DFT results

Formula	Space group	System	Method	Remark	Isotropic ¹⁷O hyperfine coupling a [MHz]	Axial ¹⁷O hyperfine coupling b (A∥ = a + 2b) [MHz]	Quadrupole coupling eQVzz/h of ¹⁷O [MHz]	Net spin on the atom (in its Voronoi cell) [electrons]
monoclinic hafnium dioxide	P21/c	technetium at the hafnium position, charge +1, spin 1, about C1 symmetry, nucleus: O with 1 Tc at 2.08 Å and 3 Hf at 2.19 to 2.29 Å, 2.08 Å from the atom with the most spin	DD-PBE0 on HSE06 geometries	-	-2.00	3.23	-3.89	0.051
alpha-Al2O3	R-3c	Zr on Al's site next to interstitial H, charge -1, spin 1/2, about C1 symmetry, nucleus: O with 3 Al at 1.81 to 1.90 Å and 1 Zr at 2.11 Å, 2.11 Å from the atom with the most spin	PBEsol on HSE06 geometries	-	4.07	-5.58	2.31	0.062
baddeleyite (zirconia)	-	V_O–Ga_Zr pair, charge 0, spin 1/2, on the O site with 3 Zr at a mean 2.09 Å, about C1 symmetry, nucleus: O with 3 Zr at 2.06 to 2.17 Å, 4.58 Å from the atom with the most spin	PBEsol on HSE06 geometries	this charge is never the stable one	-10.5	-4.73	1.50	0.056